{"formula": "(110)-oriented BaHfSe3 surface", "sg": "Cmcm", "case": "10.0 Å thick film", "xc": "HSE06 hybrid DFT", "surface energy [J/m2]": 0.28}
{"formula": "(11-20)-oriented ZrAuCu surface", "sg": "P-6m2", "case": "13.4 Å thick film", "xc": "HSE06 hybrid DFT", "remark": "doubtful: it includes the strain energy of another functional's geometry", "surface energy [J/m2]": 1.89}
{"formula": "(10-11)-oriented Pd4Ag surface", "sg": "R-3m", "case": "7.1 Å thick film", "xc": "r2SCAN meta-GGA", "surface energy [J/m2]": 1.66}
{"formula": "(001)-oriented Zr2Ni7 surface", "sg": "C2/m", "case": "17.9 Å thick film", "xc": "DFT-LDA", "remark": "doubtful: it includes the strain energy of another functional's geometry", "surface energy [J/m2]": 2.67}
{"formula": "(100)-oriented Pd6CuAs surface", "sg": "I4/mmm", "case": "10.1 Å thick film", "xc": "optPBE-vdW", "remark": "doubtful: it includes the strain energy of another functional's geometry", "surface energy [J/m2]": 1.31}
{"formula": "LiLaAg2P2", "sg": "P-3m1", "case": "(10-10) surface, 3.7 Å film", "xc": "HSE06 hybrid DFT", "remark": "doubtful: it includes the strain energy of another functional's geometry", "surface energy [J/m2]": 1.15}
{"formula": "(10-10)-oriented ZnIr2Sn2 surface", "sg": "P-3m1", "case": "11.3 Å thick film", "xc": "PET-MAD-S 1.6 (machine-learned potential)", "surface energy [J/m2]": 1.73}
{"formula": "(110)-oriented Ag3SiTe4 surface", "sg": "Pmn2_1", "case": "11.3 Å thick film", "xc": "DFT (PBEsol)", "surface energy [J/m2]": 0.19}
{"formula": "Co8Pt3", "sg": "C2/m", "case": "(100) surface, 11.7 Å film", "xc": "DFT (PBEsol)", "surface energy [J/m2]": 2.87}
{"formula": "(101)-oriented ZrTa2Si2 surface", "sg": "P4/mbm", "case": "9.3 Å thick film", "xc": "r²SCAN+D3(BJ)-ATM+SOC", "remark": "doubtful: it includes the strain energy of another functional's geometry", "surface energy [J/m2]": 2.95}
{"formula": "(11-20)-oriented Ti4Co3Pd surface", "sg": "R-3m", "case": "6.3 Å thick film", "xc": "r2SCAN meta-GGA", "remark": "doubtful", "surface energy [J/m2]": 1.98}
{"formula": "CrSbS3", "sg": "Pnma", "case": "(001) surface, 12.5 Å film", "xc": "DFT-LDA", "remark": "doubtful: it includes the strain energy of another functional's geometry", "surface energy [J/m2]": 0.30}
{"formula": "NbSn2", "sg": "I4/mcm", "case": "(100) surface, 10.3 Å film", "xc": "r2SCAN meta-GGA", "surface energy [J/m2]": 1.64}
{"formula": "(11-20)-oriented CdZn3Te4 surface", "sg": "R3m", "case": "4.4 Å thick film", "xc": "r2SCAN meta-GGA", "surface energy [J/m2]": 0.23}
{"formula": "(100)-oriented In3Ga2Sn2 surface", "sg": "C2/m", "case": "5.1 Å thick film", "xc": "MS0", "remark": "doubtful: it includes the strain energy of another functional's geometry", "surface energy [J/m2]": 0.42}
{"formula": "ZnVO3", "sg": "Cmcm", "case": "(010) surface, 10.2 Å film", "xc": "r²SCAN+rVV10", "remark": "doubtful: it includes the strain energy of another functional's geometry", "surface energy [J/m2]": 0.90}
{"formula": "(110)-oriented zircon-type holmium phosphate surface", "case": "9.8 Å thick film", "xc": "DFT (PBEsol)", "surface energy [J/m2]": 0.66}
{"formula": "(010)-oriented Fe2Pt2Pd5 surface", "sg": "C2/m", "case": "5.7 Å thick film", "xc": "MACE-MPA-0 (machine-learned potential)", "surface energy [J/m2]": 1.76}
{"formula": "CaLaPd4Ga2", "sg": "P-6m2", "case": "(11-20) surface, 10.9 Å film", "xc": "DFT (PBEsol)", "surface energy [J/m2]": 1.18}
{"formula": "RhCo3", "sg": "Pm-3m", "case": "(311) surface, 4.3 Å film", "xc": "HSE06 hybrid DFT", "remark": "doubtful: it includes the strain energy of another functional's geometry", "surface energy [J/m2]": 2.04}
{"formula": "(11-20)-oriented Cd4ZnS5 surface", "sg": "R3m", "case": "8.1 Å thick film", "xc": "HSE06 hybrid DFT", "surface energy [J/m2]": 0.37}
{"formula": "(100)-oriented Hf2Sn surface", "sg": "I4/mcm", "case": "13.6 Å thick film", "xc": "DFT-LDA", "remark": "doubtful: it includes the strain energy of another functional's geometry", "surface energy [J/m2]": 2.21}
{"formula": "Mg4YPt2", "sg": "P42/mnm", "case": "(001) surface, 8.9 Å film", "xc": "HSE06 hybrid DFT", "remark": "doubtful: it includes the strain energy of another functional's geometry", "surface energy [J/m2]": 1.08}
{"formula": "(11-20)-oriented Ga3AlN4 surface", "sg": "R3m", "case": "4.7 Å thick film", "xc": "HSE06 hybrid DFT", "surface energy [J/m2]": 2.14}